Simulation summary

When orthorhombic Ni5O8 (Imm2) is calculated with r2SCAN+U shifted to the HSE06 gap, the refractive index at 589 nm for light polarized along a is 3.71, the refractive index at 589 nm for light polarized along b is 3.70 and the c-axis refractive index at 589 nm is 2.90.
We ran r2SCAN+rVV10 on tetragonal Sn3Sb (P4/mmm) and found that its small-sphere absorption in water over the 400–700 nm range is 4.7 μm²/μm³ and its small-sphere absorption in water over the 700–1350 nm range is 1.0 μm²/μm³.
We ran r2SCAN on monoclinic Y3Ru2Ge4 (C2/m) and found that its formation enthalpy is -0.8 eV/atom.
We ran r2SCAN on orthorhombic SrPtGeSi (Cmcm) and found that its spectral width of the indefinite-permittivity range is 0.00 eV and its average imaginary part of the interband relative permittivity (800–2500 nm) is 22.
When KNp3O9 (Pm) is calculated with r2SCAN shifted to the HSE06 gap, the refractive index n (λ → ∞) is 2.08, the high-frequency dielectric constant ε_∞ is 4.34, the index of refraction at 589 nm is 2.18, the static electronic birefringence is 0.123, the birefringence value (Δn) at λ = 589 nm is 0.146 and the energy at which direct absorption first reaches 1 per micrometre is 2.71 eV.
We ran r2SCAN on orthorhombic Ca4Ag3In (Pmm2) and found that its spectral width of the indefinite-permittivity range is 0.00 eV and its average imaginary part of the interband relative permittivity (800–2500 nm) is 34.
We ran r2SCAN+rVV10 on triclinic C16H32N8O4PtS4 (P-1) and found that its formation enthalpy is -0.2 eV/atom.
We ran r2SCAN+rVV10 on monoclinic Rb3PaSn2Te6 (C2/m) and found that its cell volume per atom is 38 Å³ per atom.